First-principles data

crystal & space group & method & remark & result \\
\hline
AlCu$_{2}$MnSe$_{4}$ & #82 & DFT-r2SCAN & metallic, and in good metals electrons carry most of the heat & K/G 3.50; longitudinal wave speed c$_{L}$ 4.28 km s⁻¹; transverse sound velocity 1.95 km s⁻¹; v$_{m}$ 2.19 km s⁻¹; Debye temperature T$_{D}$ 233 K; glass limit of κ$_{lat}$ 0.58 W m⁻¹ K⁻¹ \\
Ba$_{5}$Pt$_{3}$Sr & #10 & DFT-r2SCAN & - & DOS at the Fermi level 0.33 per eV per atom \\
LiBaSbS3 & Pbam & r2SCAN+rVV10 & - & electron effective mass 0.50 m0 \\
CaCrLaO$_{6}$V & #7 & DFT-HSE06 & - & theoretical minimum direct band gap 2.81 eV \\